We ran DFT-PBEsol on a (100)-oriented film of Al<sub>8</sub>W<sub>3</sub> (thickness ≈ 13 Å, indexed as {320} in the underlying tetragonal cell, Cu substituted for the outermost Al) and found that its electronic density of states near the Fermi level (within about 0.2 eV) is 0.284 states/eV per atom.
When Na2Li2MgZnTe4 [Cm] is calculated with DFT-r2SCAN, the atomic volume is 27.2 Å^3/atom.
When the (10-11) surface of AgCu8 [R-3] (7.6 Å film) is calculated with r²SCAN+D4, the electronic density of states near the Fermi level (within about 0.2 eV) is 0.325 states/eV per atom.
When the tetragonal CoHf<sub>5</sub>Ru<sub>4</sub> (101) surface [P4/mmm, tetragonal] (d<sub>slab</sub> = 6.3 Å) is calculated with r²SCAN+rVV10, the calculated band gap is 0.00 eV.
We ran MS1 on a Sb<sub>As</sub> center (4-fold site) in orthorhombic As<sub>3</sub>Ir<sub>4</sub>La<sub>2</sub>Mn [C222, orthorhombic] (1-in-9 replacement) (remark: not the ground state) and found that its electronic density of states near the Fermi level (within about 0.4 eV) is 0.523 states/eV per atom, its spin polarisation near the Fermi level is -9.34 %, its net spin magnetic moment per cell is 12.12 μB and its maximum local spin moment is 3.797 μB.
When vanadium incorporated on the Ta sublattice in a sheet of Hf<sub>2</sub>S<sub>3</sub>Se<sub>3</sub>Ta (25% V-doped) is calculated with DFT-r2SCAN, the electronic density of states near the Fermi level (within about 0.4 eV) is 0.326 states/eV per atom, the spin polarisation near the Fermi level is -1.26 %, the net spin magnetic moment per cell is 2.097 μB and the maximum local spin moment is 2.255 μB.
When Bi substituting for Y (next to 5 P and 1 Se) in Y4P3Se [I4/mmm] (1 in 16) is calculated with r²SCAN-L, the electronic density of states near the Fermi level (within about 0.4 eV) is 0.224 states/eV per atom.
We ran DFT-r2SCAN on Pt substituting for Ti in NiAs-type TiSe [P63/mmc] (1 in 18) and found that its electronic density of states near the Fermi level (within about 0.4 eV) is 0.721 states/eV per atom.
When the orthorhombic NbO<sub>8</sub>TiW<sub>2</sub> (010) surface [Cmmm, orthorhombic] (d<sub>slab</sub> = 10.3 Å) is calculated with DFT-r2SCAN, the electronic density of states near the Fermi level (within about 0.2 eV) is 0.512 states/eV per atom.
We ran HSEsol on a (010)-oriented Ge3SSeTe surface [Cm, #8] (9.9 Å film) and found that its calculated band gap is 0.91 eV.
We ran WC on a (010)-oriented film of Ba<sub>3</sub>Bi<sub>4</sub>In<sub>2</sub> (around 7 Å in thickness, indices relative to the ordered structure's axes, outermost In exchanged for Ga) and found that its EA is 3.09 eV.
We ran optB88-vdW on a (11-20)-oriented film of CF<sub>2</sub>Y<sub>2</sub> (around 7 Å in thickness, indices relative to the ordered structure's axes, outermost Y exchanged for Lu) and found that its ionization potential is 3.56 eV.
When rhombohedral Cr<sub>7</sub>FeMn<sub>3</sub>Si<sub>5</sub> [R3m, rhombohedral] is calculated with MACE-MPA-0 (machine-learned potential), the E<sub>form</sub> is -0.22 eV per atom.
When Ti3TaIn2C2 [P3m1] is calculated with DFT-PBEsol (remark: without LO-TO splitting), the top zone-centre optical mode is 667 cm^-1.
When the rhombohedral Ag<sub>2</sub>Cu<sub>4</sub>Ni (11-20) surface [R3m, rhombohedral] (d<sub>slab</sub> = 4.0 Å) is calculated with DFT-PBEsol (remark: doubtful), the electronic density of states near the Fermi level (within about 0.2 eV) is 0.512 states/eV per atom and the spin polarisation near the Fermi level is -36.78 %.
We ran DFT-HSE06 on the rhombohedral BaF<sub>6</sub>Ti (11-20) surface [R-3m, rhombohedral] (d<sub>slab</sub> = 7.4 Å) and found that its calculated minimum vertical band gap is 7.129 eV.
We ran DFT-r2SCAN on a Br<sub>Cl</sub> center in rhombohedral Cl<sub>6</sub>RbRu [R-3m, rhombohedral] (1-in-24 replacement) and found that its net spin magnetic moment per cell is 0.000 μB and its maximum local spin moment is 1.900 μB.
We ran MACE-MPA-0 (machine-learned potential) on the (10-10) surface of SnGe [P63/mmc] (11.2 Å film, hydrogen-capped) and found that its surface energy γ relative to the bulk crystal and gas-phase H<sub>2</sub> is 0.325 J m⁻².
We ran PET-OMat-S (machine-learned potential) on CrNbCN [R3m] and found that its B<sub>0</sub> is 256 GPa.
When triclinic Au<sub>2</sub>Bi<sub>2</sub>Ge [P-1, triclinic] is calculated with DFT-r2SCAN, the atomic volume is 24.3 Å^3/atom.
When the rhombohedral TaW<sub>6</sub> (10-10) surface [R-3, rhombohedral] (d<sub>slab</sub> = 3.4 Å) is calculated with DFT-r2SCAN, the average nearest-neighbor distance ⟨d<sub>NN</sub>⟩ is 2.523 Å, the film thickness measured between the outermost atomic centers is 2.591 Å and the closest atom–atom distance is 2.436 Å.
We ran r²SCAN+D3(BJ) on an In<sub>Mo</sub> center in hexagonal MoNbS<sub>2</sub>Se<sub>2</sub> [P-6m2, hexagonal] (1-in-4 replacement) and found that its a-axis length is 3.382 Å, its c-axis length is 12.45 Å, its average distance from the dopant site to its 6 nearest neighbors is 2.678 Å and its change in average atomic volume is 3.447 %.
We ran DFT-PBEsol on orthorhombic Ag<sub>2</sub>Se<sub>4</sub>ZnZr [Fmm2, orthorhombic] and found that its strong-absorption edge at α = 10 × 10⁴ cm⁻¹ is 2.010 eV, its reflectance at 589 nm is 37.99 %, its refractive index at 589 nm is 4.076, its k at 589 nm is 0.727, its refractive index at 193 nm is 1.907 and its k at 193 nm is 1.486.
We ran DFT-PBEsol on a Ta<sub>In</sub> center (7-fold site) in cubic In<sub>7</sub>Pd<sub>3</sub> [Im-3m, cubic] (1-in-28 replacement) and found that its electronic density of states near the Fermi level (within about 0.4 eV) is 0.300 states/eV per atom.